Relaxed structures from a DFT study of interstitial B at the Frank partial of vacancy type in Si (Fd-3m)

They can include metastable forms and reference structures, such as a clean host or a free molecule. Learned potentials proposed many of the starting structures, and made any amorphous part.

The defect in the dipole's cell (BSi616, charge +1), relaxed in r2SCAN:
617
Lattice="21.269 -20.057 -2.2998 19.0102 20.057 1.6686 0 0 15.3992" pbc="T T T"
Si 34.024 -6.034 -0.571
Si 34.021 -3.632 -0.582
Si 29.507 -3.196 -0.643
Si 36.259 -2.78 -0.603
Si 31.855 -7.055 -0.547
Si 22.993 -13.392 -0.356
Si 23.021 -11.042 -0.364
Si 29.714 -10.598 -0.447
Si 25.248 -10.175 -0.397
Si 25.272 -7.821 -0.402
Si 20.747 -7.288 -0.359
Si 27.454 -6.825 -0.449
Si 20.745 -4.979 -0.359
Si 27.462 -4.461 -0.444
Si 22.951 -4.207 -0.369
Si 18.606 -1.136 -0.382
Si 18.43 -17.275 -0.316
Si 20.705 -16.526 -0.332
Si 20.737 -14.177 -0.33
Si 16.209 -13.289 -0.284
Si 16.213 -10.933 -0.283
Si 18.494 -10.326 -0.323
Si 18.507 -8.009 -0.335
Si 14.021 -6.875 -0.29
Si 14.036 -4.541 -0.332
Si 16.345 -4.168 -0.349
Si 22.825 -1.917 -0.307
Si 11.764 -9.706 -0.183
Si 11.728 -7.317 -0.156
Si 24.953 -1.115 -0.21
Si 25.101 1.152 -0.161
Si 7.356 -6.05 -0.077
Si 7.388 -3.632 -0.037
Si 9.659 -2.884 -0.044
Si 0.559 0.392 0.035
Si 2.811 -0.38 0.052
Si 7.312 0.441 0.134
Si 9.549 -0.347 0.243
B 28.89 0.413 0.492
Si 32.822 -0.363 1.233
Si 30.702 -3.882 1.308
Si 32.858 -2.821 1.323
Si 13.185 -1.362 1.267
Si 39.685 -0.378 1.32
Si 37.432 0.397 1.306
Si 30.706 -6.316 1.372
Si 15.464 -1.138 1.423
Si 32.935 3.736 1.416
Si 32.949 6.133 1.431
Si 26.369 -13.259 1.538
Si 26.395 -10.883 1.525
Si 28.574 -9.882 1.482
Si 28.604 -7.491 1.472
Si 24.118 -7.161 1.537
Si 26.314 -3.925 1.534
Si 19.628 -1.917 1.546
Si 30.629 0.614 1.494
Si 15.454 1.127 1.516
Si 30.676 3.068 1.55
Si 28.565 7.369 1.516
Si 28.521 9.756 1.534
Si 21.858 -17.288 1.589
Si 24.117 -16.491 1.576
Si 17.321 -14.119 1.633
Si 24.141 -14.129 1.566
Si 19.597 -13.424 1.601
Si 19.622 -11.086 1.598
Si 21.875 -10.324 1.567
Si 21.893 -7.994 1.563
Si 15.11 -7.738 1.632
Si 17.403 -7.236 1.593
Si 17.425 -4.939 1.576
Si 24.123 -4.838 1.552
Si 19.646 -4.224 1.566
Si 12.967 -3.649 1.591
Si 21.776 -1.15 1.597
Si 21.798 1.153 1.624
Si 17.566 1.951 1.583
Si 23.971 4.178 1.636
Si 26.278 4.558 1.604
Si 26.276 6.898 1.598
Si 21.795 8.036 1.643
Si 21.801 10.357 1.646
Si 24.082 10.981 1.613
Si 24.091 13.344 1.627
Si 12.841 -10.626 1.729
Si 15.117 -10.081 1.651
Si 26.121 -1.644 1.731
Si 23.975 1.895 1.703
Si 17.371 4.228 1.665
Si 12.779 4.421 1.732
Si 19.573 5.006 1.65
Si 19.554 7.313 1.666
Si 14.994 7.811 1.709
Si 15.021 10.171 1.717
Si 17.249 11.047 1.685
Si 17.273 13.399 1.69
Si 19.529 14.189 1.667
Si 19.554 16.54 1.679
Si 21.829 17.293 1.668
Si 8.411 -6.988 1.833
Si 10.658 -6.362 1.794
Si 10.661 -3.943 1.84
Si 12.806 6.798 1.752
Si 10.564 10.596 1.771
Si 3.971 -3.549 1.916
Si 6.242 -2.8 1.904
Si 10.696 3.147 1.931
Si 6.23 3.66 1.938
Si 6.241 6.054 1.911
Si 8.419 7.054 1.876
Si 6.194 -0.387 2.033
Si 3.954 0.408 1.987
Si 3.993 2.801 1.951
Si 27.958 -0.215 2.113
Si 10.567 0.683 2.224
Si 12.613 -0.11 3.133
Si 34.017 -3.633 3.242
Si 36.258 -2.781 3.239
Si 36.28 -0.386 3.214
Si 34.032 0.414 3.171
Si 31.852 -7.051 3.298
Si 34.023 -6.034 3.267
Si 29.675 -3.223 3.315
Si 29.894 -0.796 3.303
Si 34.035 2.834 3.314
Si 36.304 3.572 3.291
Si 29.714 -10.597 3.401
Si 27.485 -6.809 3.423
Si 27.539 -4.433 3.443
Si 16.464 -1.898 3.365
Si 14.237 1.588 3.432
Si 29.636 4.063 3.445
Si 29.625 6.457 3.445
Si 31.88 7.046 3.376
Si 18.441 -17.275 3.537
Si 20.713 -16.525 3.52
Si 20.742 -14.175 3.521
Si 22.998 -13.388 3.495
Si 23.028 -11.036 3.488
Si 18.483 -10.34 3.528
Si 25.257 -10.167 3.457
Si 18.498 -8.022 3.515
Si 25.293 -7.809 3.456
Si 20.737 -7.3 3.491
Si 20.733 -4.993 3.49
Si 14.037 -4.539 3.518
Si 16.346 -4.167 3.499
Si 22.934 -4.22 3.479
Si 22.768 -1.937 3.531
Si 18.61 -1.135 3.46
Si 18.595 1.166 3.498
Si 20.751 1.934 3.537
Si 27.343 3.644 3.527
Si 25.188 7.771 3.527
Si 25.174 10.118 3.528
Si 27.447 10.682 3.475
Si 16.189 -13.316 3.566
Si 16.201 -10.954 3.568
Si 14.02 -6.873 3.561
Si 24.883 -1.131 3.605
Si 13.983 3.871 3.63
Si 20.668 4.241 3.568
Si 16.172 4.825 3.599
Si 22.889 4.955 3.559
Si 16.163 7.152 3.623
Si 22.898 7.257 3.561
Si 18.389 8 3.594
Si 18.402 10.332 3.603
Si 13.879 10.89 3.648
Si 20.656 11.101 3.575
Si 13.899 13.269 3.644
Si 20.678 13.44 3.585
Si 16.126 14.142 3.618
Si 22.955 14.145 3.56
Si 16.14 16.507 3.617
Si 18.401 17.302 3.607
Si 11.762 -9.703 3.67
Si 11.729 -7.316 3.695
Si 24.944 1.139 3.661
Si 27.247 1.317 3.747
Si 11.669 7.491 3.689
Si 11.703 9.881 3.689
Si 7.355 -6.047 3.773
Si 7.387 -3.63 3.812
Si 9.658 -2.882 3.806
Si 9.55 3.893 3.85
Si 9.562 6.323 3.8
Si 2.813 -0.38 3.9
Si 0.562 0.393 3.881
Si 7.367 2.877 3.866
Si 7.311 0.442 3.984
Si 9.55 -0.345 4.095
Si 13.181 -1.36 5.114
Si 33.01 -0.427 5.127
Si 30.776 -3.954 5.238
Si 32.925 -2.869 5.198
Si 39.69 -0.378 5.166
Si 30.793 0.348 5.159
Si 37.439 0.397 5.15
Si 28.578 -9.894 5.338
Si 28.618 -7.508 5.337
Si 30.736 -6.364 5.256
Si 15.459 -1.137 5.266
Si 30.629 2.917 5.297
Si 32.894 3.666 5.256
Si 32.926 6.085 5.283
Si 21.859 -17.289 5.442
Si 24.118 -16.492 5.428
Si 24.141 -14.13 5.417
Si 26.369 -13.262 5.39
Si 19.624 -11.085 5.447
Si 26.398 -10.888 5.377
Si 21.877 -10.319 5.417
Si 21.897 -7.987 5.411
Si 17.395 -7.243 5.442
Si 24.124 -7.143 5.384
Si 17.418 -4.945 5.425
Si 24.128 -4.816 5.394
Si 19.636 -4.229 5.414
Si 26.317 -3.868 5.371
Si 12.964 -3.647 5.44
Si 19.61 -1.923 5.396
Si 21.753 -1.153 5.444
Si 15.452 1.128 5.353
Si 17.563 1.953 5.413
Si 26.266 4.551 5.449
Si 26.272 6.894 5.443
Si 28.554 7.386 5.377
Si 28.518 9.766 5.392
Si 17.321 -14.122 5.482
Si 19.597 -13.423 5.451
Si 15.109 -10.091 5.499
Si 15.105 -7.747 5.48
Si 26.096 -1.574 5.53
Si 21.743 1.149 5.479
Si 17.367 4.23 5.511
Si 23.96 4.179 5.484
Si 19.567 5.008 5.494
Si 19.552 7.315 5.511
Si 21.791 8.04 5.487
Si 21.8 10.36 5.493
Si 17.249 11.045 5.534
Si 24.08 10.984 5.459
Si 24.09 13.346 5.475
Si 17.273 13.398 5.537
Si 19.53 14.188 5.516
Si 19.554 16.539 5.526
Si 21.828 17.294 5.516
Si 12.835 -10.64 5.576
Si 10.656 -6.361 5.644
Si 23.899 1.902 5.555
Si 12.782 4.419 5.582
Si 12.806 6.797 5.601
Si 14.995 7.809 5.558
Si 15.022 10.169 5.565
Si 10.563 10.599 5.618
Si 8.41 -6.986 5.685
Si 10.66 -3.943 5.689
Si 8.419 7.054 5.725
Si 3.969 -3.547 5.764
Si 6.242 -2.799 5.754
Si 27.733 0.126 5.787
Si 3.95 0.407 5.838
Si 3.993 2.8 5.801
Si 10.697 3.147 5.78
Si 6.229 3.66 5.787
Si 6.241 6.053 5.761
Si 6.192 -0.386 5.884
Si 10.575 0.683 6.076
Si 29.69 -0.689 6.925
Si 12.625 -0.107 6.986
Si 34.041 -6.053 7.128
Si 34.055 -3.657 7.119
Si 29.593 -3.162 7.118
Si 36.284 -2.788 7.101
Si 36.337 -0.394 7.086
Si 34.116 0.408 7.057
Si 36.304 3.572 7.138
Si 31.874 -7.08 7.174
Si 16.445 -1.902 7.212
Si 34.038 2.823 7.16
Si 29.627 3.984 7.239
Si 31.87 7.028 7.221
Si 22.996 -13.388 7.345
Si 23.027 -11.037 7.337
Si 29.718 -10.605 7.257
Si 25.255 -10.167 7.305
Si 25.288 -7.808 7.302
Si 20.733 -7.304 7.338
Si 27.477 -6.807 7.266
Si 20.725 -4.997 7.336
Si 27.509 -4.431 7.275
Si 16.338 -4.171 7.347
Si 22.925 -4.223 7.322
Si 18.584 -1.135 7.303
Si 18.549 1.166 7.345
Si 14.256 1.587 7.284
Si 29.625 6.405 7.269
Si 27.443 10.685 7.328
Si 18.435 -17.277 7.389
Si 20.709 -16.525 7.37
Si 20.74 -14.176 7.371
Si 16.183 -13.322 7.414
Si 16.196 -10.96 7.415
Si 18.479 -10.344 7.376
Si 18.493 -8.026 7.363
Si 14.016 -6.878 7.409
Si 14.032 -4.543 7.367
Si 22.756 -1.943 7.37
Si 24.864 -1.12 7.431
Si 20.69 1.939 7.38
Si 27.32 3.678 7.389
Si 20.656 4.245 7.414
Si 22.874 4.963 7.402
Si 22.889 7.263 7.408
Si 25.178 7.777 7.367
Si 18.391 7.996 7.445
Si 25.17 10.123 7.373
Si 20.656 11.099 7.426
Si 20.677 13.439 7.435
Si 22.953 14.147 7.408
Si 11.758 -9.71 7.515
Si 11.725 -7.321 7.543
Si 24.846 1.149 7.523
Si 13.986 3.868 7.48
Si 16.174 4.821 7.45
Si 16.165 7.148 7.473
Si 11.67 7.491 7.538
Si 11.703 9.882 7.537
Si 18.402 10.33 7.453
Si 13.879 10.891 7.495
Si 13.899 13.27 7.488
Si 16.127 14.141 7.466
Si 16.141 16.505 7.463
Si 18.401 17.301 7.454
Si 7.354 -6.046 7.623
Si 27.122 1.379 7.624
Si 9.562 6.324 7.649
Si 7.387 -3.629 7.663
Si 9.659 -2.882 7.656
Si 0.555 0.392 7.736
Si 7.367 2.877 7.715
Si 9.551 3.893 7.699
Si 2.808 -0.381 7.752
Si 7.312 0.442 7.833
Si 9.551 -0.346 7.943
Si 32.963 -0.426 8.935
Si 30.725 0.359 8.859
Si 30.731 -3.897 9.048
Si 32.907 -2.865 9.032
Si 13.19 -1.359 8.97
Si 39.696 -0.38 9.033
Si 37.447 0.396 9.028
Si 30.722 -6.33 9.086
Si 15.469 -1.137 9.127
Si 30.617 2.905 9.122
Si 32.886 3.655 9.098
Si 32.919 6.075 9.128
Si 26.37 -13.261 9.239
Si 26.397 -10.885 9.225
Si 28.577 -9.887 9.185
Si 28.615 -7.498 9.179
Si 24.116 -7.149 9.231
Si 24.113 -4.823 9.238
Si 26.299 -3.877 9.211
Si 19.584 -1.927 9.236
Si 15.461 1.129 9.218
Si 28.555 7.357 9.211
Si 28.52 9.746 9.233
Si 21.859 -17.288 9.292
Si 24.118 -16.491 9.277
Si 17.313 -14.127 9.331
Si 24.141 -14.129 9.266
Si 19.591 -13.428 9.3
Si 19.619 -11.089 9.296
Si 21.873 -10.323 9.265
Si 15.105 -10.096 9.347
Si 21.89 -7.992 9.259
Si 15.101 -7.751 9.328
Si 17.391 -7.246 9.29
Si 17.411 -4.949 9.273
Si 19.628 -4.233 9.261
Si 12.967 -3.647 9.29
Si 21.719 -1.15 9.272
Si 21.664 1.151 9.322
Si 17.574 1.95 9.288
Si 23.942 4.196 9.329
Si 26.244 4.59 9.295
Si 26.26 6.92 9.287
Si 21.791 8.036 9.343
Si 21.799 10.357 9.345
Si 24.078 10.989 9.305
Si 24.088 13.35 9.323
Si 12.831 -10.645 9.422
Si 26.056 -1.587 9.357
Si 23.791 1.926 9.392
Si 17.368 4.227 9.366
Si 12.783 4.417 9.431
Si 19.568 5.005 9.35
Si 12.808 6.795 9.449
Si 19.552 7.312 9.365
Si 14.996 7.808 9.407
Si 15.022 10.17 9.414
Si 17.25 11.045 9.384
Si 17.274 13.398 9.387
Si 19.53 14.188 9.366
Si 19.553 16.539 9.376
Si 21.827 17.293 9.366
Si 8.412 -6.989 9.531
Si 10.657 -6.361 9.491
Si 10.662 -3.942 9.538
Si 27.706 0.094 9.546
Si 10.573 10.579 9.48
Si 3.969 -3.549 9.616
Si 6.241 -2.799 9.604
Si 10.698 3.146 9.63
Si 6.23 3.658 9.638
Si 6.242 6.051 9.612
Si 8.421 7.049 9.578
Si 6.193 -0.387 9.733
Si 3.951 0.407 9.689
Si 3.994 2.799 9.652
Si 10.572 0.682 9.924
Si 29.683 -0.656 10.699
Si 12.619 -0.109 10.837
Si 36.268 -2.787 10.948
Si 36.28 -0.393 10.936
Si 34.028 0.401 10.909
Si 31.863 -7.069 11.002
Si 34.031 -6.046 10.974
Si 34.033 -3.648 10.963
Si 29.578 -3.138 10.956
Si 34.015 2.818 11.012
Si 36.289 3.566 10.988
Si 29.716 -10.605 11.102
Si 25.285 -7.807 11.148
Si 27.474 -6.803 11.11
Si 27.503 -4.423 11.113
Si 16.468 -1.898 11.073
Si 14.247 1.588 11.137
Si 29.62 3.964 11.087
Si 29.621 6.39 11.115
Si 31.864 7.023 11.066
Si 18.429 -17.276 11.236
Si 20.706 -16.526 11.218
Si 20.739 -14.176 11.219
Si 22.995 -13.388 11.194
Si 23.026 -11.037 11.185
Si 18.476 -10.347 11.225
Si 25.254 -10.166 11.153
Si 18.489 -8.03 11.212
Si 20.726 -7.309 11.186
Si 20.714 -5.004 11.184
Si 14.037 -4.54 11.217
Si 16.345 -4.167 11.2
Si 22.909 -4.233 11.165
Si 22.691 -1.957 11.201
Si 18.614 -1.135 11.173
Si 24.779 -1.125 11.227
Si 18.58 1.166 11.224
Si 27.305 3.703 11.21
Si 25.176 7.798 11.214
Si 25.168 10.138 11.221
Si 27.447 10.679 11.171
Si 16.178 -13.324 11.263
Si 16.194 -10.962 11.264
Si 14.02 -6.874 11.258
Si 24.75 1.145 11.324
Si 27.003 1.414 11.274
Si 20.73 1.935 11.282
Si 13.985 3.87 11.332
Si 20.661 4.242 11.272
Si 16.174 4.823 11.303
Si 22.88 4.955 11.269
Si 16.164 7.151 11.325
Si 22.894 7.258 11.266
Si 18.391 7.998 11.297
Si 18.402 10.331 11.304
Si 20.656 11.1 11.277
Si 13.909 13.261 11.35
Si 20.677 13.44 11.286
Si 16.134 14.137 11.322
Si 22.954 14.144 11.26
Si 16.152 16.501 11.325
Si 18.409 17.3 11.311
Si 11.763 -9.704 11.363
Si 11.728 -7.316 11.391
Si 11.674 7.481 11.391
Si 11.712 9.866 11.394
Si 13.884 10.884 11.35
Si 7.355 -6.049 11.472
Si 7.387 -3.632 11.512
Si 9.658 -2.883 11.505
Si 9.552 3.889 11.549
Si 9.565 6.318 11.501
Si 2.814 -0.381 11.606
Si 0.564 0.392 11.593
Si 7.368 2.875 11.566
Si 7.311 0.441 11.683
Si 9.55 -0.346 11.793
Si 30.608 0.341 12.739
Si 13.186 -1.362 12.818
Si 32.885 -0.424 12.814
Si 30.719 -6.337 12.92
Si 30.719 -3.915 12.877
Si 32.887 -2.865 12.884
Si 39.681 -0.378 12.876
Si 37.424 0.396 12.868
Si 32.862 3.655 12.948
Si 28.576 -9.889 13.029
Si 28.61 -7.502 13.022
Si 26.279 -3.88 13.043
Si 15.465 -1.137 12.974
Si 30.588 2.896 12.996
Si 32.912 6.076 12.976
Si 21.857 -17.288 13.139
Si 24.117 -16.492 13.126
Si 24.14 -14.13 13.115
Si 19.593 -13.425 13.148
Si 26.368 -13.261 13.087
Si 19.62 -11.087 13.145
Si 26.396 -10.886 13.073
Si 21.873 -10.323 13.114
Si 21.888 -7.992 13.107
Si 17.401 -7.238 13.141
Si 24.111 -7.153 13.077
Si 17.423 -4.939 13.126
Si 24.103 -4.827 13.082
Si 19.645 -4.224 13.118
Si 12.966 -3.649 13.14
Si 19.634 -1.916 13.109
Si 27.507 0.112 13.107
Si 15.453 1.128 13.069
Si 17.564 1.951 13.141
Si 26.257 4.624 13.127
Si 26.264 6.948 13.127
Si 28.565 7.362 13.059
Si 28.524 9.751 13.08
Si 17.316 -14.12 13.18
Si 15.116 -10.085 13.197
Si 15.108 -7.74 13.178
Si 25.944 -1.598 13.154
Si 21.784 -1.149 13.164
Si 21.776 1.157 13.214
Si 17.369 4.229 13.217
Si 23.967 4.174 13.188
Si 19.571 5.006 13.203
Si 19.553 7.313 13.216
Si 21.793 8.038 13.194
Si 21.8 10.359 13.196
Si 17.251 11.045 13.237
Si 24.08 10.984 13.162
Si 24.09 13.346 13.177
Si 17.276 13.397 13.243
Si 19.531 14.187 13.219
Si 19.557 16.538 13.232
Si 21.831 17.292 13.219
Si 12.838 -10.627 13.271
Si 10.658 -6.363 13.342
Si 23.948 1.89 13.334
Si 12.783 4.416 13.284
Si 12.809 6.793 13.304
Si 14.996 7.808 13.261
Si 15.024 10.168 13.27
Si 10.568 10.586 13.319
Si 8.411 -6.99 13.381
Si 10.661 -3.943 13.388
Si 8.421 7.049 13.425
Si 3.972 -3.55 13.467
Si 6.243 -2.801 13.455
Si 3.955 0.407 13.539
Si 3.994 2.8 13.501
Si 10.697 3.145 13.481
Si 6.23 3.658 13.487
Si 6.242 6.051 13.461
Si 6.195 -0.388 13.584
Si 10.57 0.681 13.775
Si 29.289 -0.791 14.372
Si 12.617 -0.11 14.686
Si 34.015 0.421 14.749
Si 36.268 -0.386 14.782
Si 36.288 3.572 14.835
Si 16.462 -1.899 14.919
Si 34.012 2.839 14.858
Si 31.88 7.044 14.915
Si 27.416 1.446 15.002
Si 14.243 1.586 14.988
Si 27.322 3.765 15.028
Si 29.65 4.001 14.975
Si 29.635 6.415 14.972
Si 27.448 10.678 15.021
Si 18.579 1.165 15.065
Si 20.732 1.934 15.117
Si 20.669 4.242 15.121
Si 22.893 4.954 15.113
Si 22.897 7.257 15.113
Si 25.187 7.775 15.079
Si 18.391 7.998 15.147
Si 25.172 10.122 15.079
Si 20.657 11.1 15.128
Si 20.679 13.44 15.137
Si 22.956 14.144 15.111
Si 13.985 3.869 15.184
Si 16.173 4.823 15.153
Si 16.165 7.15 15.176
Si 11.67 7.49 15.24
Si 11.704 9.88 15.24
Si 18.403 10.331 15.155
Si 13.879 10.892 15.2
Si 13.899 13.272 15.199
Si 16.127 14.142 15.171
Si 16.141 16.506 15.172
Si 18.401 17.302 15.159
Si 7.367 2.876 15.415
Si 9.55 3.892 15.399
Si 9.562 6.323 15.35
